DFT results

## LaPtZnGa$_{2}$ in Imm2
DFT-r2SCAN results
average Bader volume per La atom: 22.0 Å^3
average Bader volume per Pt atom: 25.5 Å^3
average Bader volume per Zn atom: 15.5 Å^3
average Bader volume per Ga atom: 17.9 Å^3